Computed values

mBJ predicts that LaScNb2O8 [I-4] (-1.5% uniaxial strain along [001]) has a theoretical E_g (direct) of 4.389 eV.
HSE06@PBE gives BaNCSCl [P21/m] (+1.5% uniaxial strain along [010]) a theoretical E_g (direct) of 5.399 eV.